Computed values

We ran r2SCAN meta-GGA on Cu$_{2}$TaO$_{3}$ [P$\bar{3}$1m] and found that its energy of formation is -1.66 eV per atom.

We ran r2SCAN+rVV10 on the Na$_{3}$SbTeSe$_{3}$ (10$\bar{1}$0) surface [R3m] and found that its surface energy is 0.38 J/m².